First-principles data

monoclinic nickel palladium silicide Ni3PdSi4 in P2_1/m, no. 11 | DFT-r2SCAN | Si a-axis RMS displacement at 298 K 0.073 angstrom | Si rms displacement from equilibrium along b, ⟨u_b²⟩^(1/2), at 298 K 0.072 angstrom | u_rms,∥c(Si, 298 K) 0.074 angstrom
monoclinic Mg7Si8O22(O2) in C2/m, no. 12 | DFT-r2SCAN | Mg a-axis RMS displacement at 298 K 0.083 angstrom | Mg rms displacement from equilibrium along b, ⟨u_b²⟩^(1/2), at 298 K 0.074 angstrom | u_rms,∥c(Mg, 298 K) 0.075 angstrom | Si a-axis RMS displacement at 298 K 0.065 angstrom | Si rms displacement from equilibrium along b, ⟨u_b²⟩^(1/2), at 298 K 0.067 angstrom | u_rms,∥c(Si, 298 K) 0.063 angstrom
orthorhombic SrBiO2I in Cmcm, no. 63 | DFT-r2SCAN | O a-axis RMS displacement at 298 K 0.091 angstrom | O rms displacement from equilibrium along b, ⟨u_b²⟩^(1/2), at 298 K 0.123 angstrom | u_rms,∥c(O, 298 K) 0.090 angstrom | I a-axis RMS displacement at 298 K 0.129 angstrom | I rms displacement from equilibrium along b, ⟨u_b²⟩^(1/2), at 298 K 0.134 angstrom | u_rms,∥c(I, 298 K) 0.119 angstrom
BaHg2O2Cl2 in P4/mbm | DFT-r2SCAN | u_rms,∥c(Ba, 298 K) 0.096 angstrom | root-mean-square displacement of barium perpendicular to the c axis at 298 K 0.131 angstrom | u_rms,∥c(Hg, 298 K) 0.134 angstrom | root-mean-square displacement of mercury perpendicular to the c axis at 298 K 0.114 angstrom | u_rms,∥c(O, 298 K) 0.139 angstrom | root-mean-square displacement of oxygen perpendicular to the c axis at 298 K 0.112 angstrom
triclinic Sn5O2(PO4)2 in P-1, no. 2 | DFT-r2SCAN | Sn a-axis RMS displacement at 298 K 0.126 angstrom | Sn rms displacement from equilibrium along b, ⟨u_b²⟩^(1/2), at 298 K 0.127 angstrom | u_rms,∥c(Sn, 298 K) 0.143 angstrom | P a-axis RMS displacement at 298 K 0.125 angstrom | P rms displacement from equilibrium along b, ⟨u_b²⟩^(1/2), at 298 K 0.111 angstrom | u_rms,∥c(P, 298 K) 0.118 angstrom
orthorhombic calcium vanadium oxide CaV2O4 in Fddd, no. 70 | r²SCAN+U | Ca a-axis RMS displacement at 298 K 0.095 angstrom | Ca rms displacement from equilibrium along b, ⟨u_b²⟩^(1/2), at 298 K 0.078 angstrom | u_rms,∥c(Ca, 298 K) 0.073 angstrom | V a-axis RMS displacement at 298 K 0.071 angstrom | V rms displacement from equilibrium along b, ⟨u_b²⟩^(1/2), at 298 K 0.070 angstrom | u_rms,∥c(V, 298 K) 0.067 angstrom
rhombohedral CoGe(BO3)2 in R-3, no. 148 | r²SCAN+U | u_rms,∥c(Co, 298 K) 0.070 angstrom | root-mean-square displacement of cobalt perpendicular to the c axis at 298 K 0.063 angstrom | u_rms,∥c(Ge, 298 K) 0.058 angstrom | root-mean-square displacement of germanium perpendicular to the c axis at 298 K 0.051 angstrom | u_rms,∥c(B, 298 K) 0.071 angstrom | root-mean-square displacement of boron perpendicular to the c axis at 298 K 0.058 angstrom
tetragonal rubidium potassium zinc fluoride RbK2Zn2F7 in I4/mmm, no. 139 | DFT-r2SCAN | u_rms,∥c(F, 298 K) 0.114 angstrom | root-mean-square displacement of fluorine perpendicular to the c axis at 298 K 0.122 angstrom
monoclinic KSn(C2O4)F in P2_1/c, no. 14 | r²SCAN+rVV10 | C a-axis RMS displacement at 298 K 0.145 angstrom | C rms displacement from equilibrium along b, ⟨u_b²⟩^(1/2), at 298 K 0.113 angstrom | u_rms,∥c(C, 298 K) 0.116 angstrom | O a-axis RMS displacement at 298 K 0.186 angstrom | O rms displacement from equilibrium along b, ⟨u_b²⟩^(1/2), at 298 K 0.124 angstrom | u_rms,∥c(O, 298 K) 0.129 angstrom
orthorhombic zinc chromate(VI) (ZnCrO4) in Cmcm, no. 63 | DFT-r2SCAN | Zn a-axis RMS displacement at 298 K 0.089 angstrom | Zn rms displacement from equilibrium along b, ⟨u_b²⟩^(1/2), at 298 K 0.089 angstrom | u_rms,∥c(Zn, 298 K) 0.081 angstrom | Cr a-axis RMS displacement at 298 K 0.065 angstrom | Cr rms displacement from equilibrium along b, ⟨u_b²⟩^(1/2), at 298 K 0.073 angstrom | u_rms,∥c(Cr, 298 K) 0.080 angstrom
Li2BeSiS4 in I-4 | DFT-r2SCAN | u_rms,∥c(S, 298 K) 0.103 angstrom | root-mean-square displacement of sulfur perpendicular to the c axis at 298 K 0.094 angstrom
monoclinic SrFe3O(PO4)3 in P2_1/m, no. 11 | r²SCAN+U | P a-axis RMS displacement at 298 K 0.085 angstrom | P rms displacement from equilibrium along b, ⟨u_b²⟩^(1/2), at 298 K 0.065 angstrom | u_rms,∥c(P, 298 K) 0.069 angstrom | O a-axis RMS displacement at 298 K 0.109 angstrom | O rms displacement from equilibrium along b, ⟨u_b²⟩^(1/2), at 298 K 0.096 angstrom | u_rms,∥c(O, 298 K) 0.096 angstrom
MgZnMn2O6 in R3 | r²SCAN+U | u_rms,∥c(Mg, 298 K) 0.071 angstrom | root-mean-square displacement of magnesium perpendicular to the c axis at 298 K 0.070 angstrom | u_rms,∥c(Zn, 298 K) 0.084 angstrom | root-mean-square displacement of zinc perpendicular to the c axis at 298 K 0.071 angstrom | u_rms,∥c(Mn, 298 K) 0.058 angstrom | root-mean-square displacement of manganese perpendicular to the c axis at 298 K 0.053 angstrom
MoTe2O7 in P21/c | DFT-r2SCAN | O a-axis RMS displacement at 298 K 0.123 angstrom | O rms displacement from equilibrium along b, ⟨u_b²⟩^(1/2), at 298 K 0.117 angstrom | u_rms,∥c(O, 298 K) 0.116 angstrom
monoclinic yttrium tin fluoride YSnF7 in P2_1/c, no. 14 | DFT-r2SCAN | F a-axis RMS displacement at 298 K 0.120 angstrom | F rms displacement from equilibrium along b, ⟨u_b²⟩^(1/2), at 298 K 0.124 angstrom | u_rms,∥c(F, 298 K) 0.119 angstrom
tetragonal tantalum iridium indium antimonide Ta2Ir2InSb in I-42d, no. 122 | DFT-r2SCAN | u_rms,∥c(Sb, 298 K) 0.061 angstrom | root-mean-square displacement of antimony perpendicular to the c axis at 298 K 0.060 angstrom